Calculated properties

Crystal  Space group  Theory  Real part of the dielectric function at 633 nm  Im(ε) at 633 nm
MgZrP2  #166  r2SCAN meta-GGA  -3.7  17
NdIr3  #166  r2SCAN meta-GGA  -8.3  31
Ti3AgN  #63  r2SCAN meta-GGA  -3.1  20
Sc5Pd4Ga  P4/mmm  r2SCAN meta-GGA  -5.0  9.0
Ti2MnCu  #123  r2SCAN meta-GGA  -3.5  14
Sc2PtAu  #123  r2SCAN meta-GGA  -4.7  5.3
ErRu2Si2  #139  r2SCAN meta-GGA  6.0  15
Ta5Nb2W  #55  r2SCAN meta-GGA  -6.4  24
Pd2InSb  #187  r2SCAN meta-GGA  -2.5  14
Y3Pt2Sn4  C2/m  r2SCAN meta-GGA  1.3  16
YPtZn2Al  #44  r2SCAN meta-GGA  -13  11
RbIn4  #139  r2SCAN meta-GGA  0.23  24
La2Pd5Sn2  #123  r2SCAN meta-GGA  -2.7  18
MgRuZn6  #12  r2SCAN meta-GGA  10  29
Y4Mg3Ir  #123  r2SCAN meta-GGA  -2.7  14
Ti5In2C3  #166  r2SCAN meta-GGA  5.8  21
CaOs2P2  I4/mmm  r2SCAN meta-GGA  9.7  7.5
ordered PdGe0.25Si0.75  #6  r2SCAN meta-GGA  4.5  19
SrPd4Sn6  #121  r2SCAN meta-GGA  -6.9  23
HfVFe  Imma  r2SCAN meta-GGA  -2.4  34
Sc6Ir5Ge  #71  r2SCAN meta-GGA  -7.1  11
Sr2Pd5Cu5  #47  r2SCAN meta-GGA  -2.9  24
UPd2Al3  #191  r2SCAN meta-GGA  -1.9  15
BaPt4In  #216  r2SCAN meta-GGA  7.1  27
Ca2ScPd5Zn2  #127  r2SCAN meta-GGA  -5.5  10
CaPd2Zn2  #139  r2SCAN meta-GGA  -12  11
TaV3C2As2  #156  r2SCAN meta-GGA  -0.55  21
Pd6ZnAl5  #71  r2SCAN meta-GGA  -8.7  1.7
ZrCo2Cu  P4/mmm  r2SCAN meta-GGA  12  40
YMg8Ag4  #139  r2SCAN meta-GGA  -9.7  11
La2In8Sn  P4/mmm  r2SCAN meta-GGA  -18  24
SrRhGe  P4/nmm  r²SCAN+rVV10  -3.6  13